First-principles data

Formula, System, Functional, Remark, Result
hydroxyl-covered monoclinic HfO2(-111) with OH densities of 2.3 nm⁻² (terminal) and 2.3 nm⁻² (bridging), "Cl atom (in Cl4W; bonded to W) of the adsorbed product of the step O-H* + WCl5 → O-WCl4* + HCl, areal coverage of 0.76 per square nanometer", HSE06 ΔSCF on r2SCAN+rVV10 geometries, "its lab check passed, but had no case like this; the product may have lower forms", "Cl 2p3/2 core ionization energy (relative to the vacuum level of the surface with no adsorbate, calibrated using one experimental peak) 203.47 eV"
bare α-Al2O3(0001), "Cl atom (bonded to Nb; Cl-Nb 2.44 Å) of intact adsorbed NbCl5, coverage 0.73 per nm²", HSE06 ΔSCF on r2SCAN+rVV10 geometries, "its lab check passed, but had no case like this; at best metastable, as a reacted form is lower; less sure, as electrons probably drifted into a level that the hole pulls down", "Cl 2p3/2 core ionization energy (relative to the vacuum level of the surface with no adsorbate, calibrated using one experimental peak) 202.90 eV"
"bare CoSi2(111), ending in a Si-Co-Si trilayer", "Cl atom (in Cl5W; bonded to W, and to Si of the surface; one of 2 alike) of reacted WCl6 (split into Cl5W (on Co and Si) and Cl (on Si)), coverage 0.91 per nm²", PBEsol ΔSCF on r2SCAN+rVV10 geometries, "its lab check passed, but had no case like this; other products may be lower", BE(Cl 2p3/2) relative to the Fermi edge with single-line experimental calibration 199.02 eV
bare (100)-oriented germanium surface with asymmetric dimers in a primitive (2×2) pattern, "Cl atom (in Cl3Ti; bonded to Ti; Cl-Ti 2.19 Å) of the adsorbed product of the step TiCl4 → TiCl3* + Cl*, areal coverage of 0.78 per square nanometer", r2SCAN ΔSCF on r2SCAN+rVV10 geometries, "its lab check passed, but had no case like this; the product may have lower forms; less sure, as electrons probably drifted into a level that the hole pulls down", "Cl 2p3/2 core ionization energy (relative to the vacuum level of the surface with no adsorbate, calibrated using one experimental peak) 203.88 eV"